At the r²SCAN level, Zn_Cd[0] (next to 4 S) in Cd2Zn5S6Se (R3m) (42-atom cell, from the pure elements) shows an E_form of -0.50 eV.

At the r²SCAN level, CsMgKTe2 (C2/m) shows a formation energy per atom of -1.19 eV atom⁻¹.